Calculated properties

Calculations on VAgAl₂ [P4/mmm] with HSE06 (remark: doubtful: it includes the strain energy of another functional's geometry) yield a formation energy of -0.20 eV/atom.